Computed values

According to r2SCAN+rVV10, tetragonal Ta8CoSi3 in P4/mcc (partner: Cu(111)) has a work of adhesion to Cu(111) by r2SCAN+rVV10 of 4.60 J/m² and a wetting ratio with Cu(111) by r2SCAN+rVV10 of 1.23.
According to r²SCAN, rhombohedral Ti3Ta5C4 in R3m (remark: the magnetic order is undecided) has a largest atomic moment of 0.12 μB, a magnetisation of 0.00 T, a size of the spin polarisation at Fermi level of 0.00 % and a lead of parallel spins over the best other order of -1 meV per magnetic atom.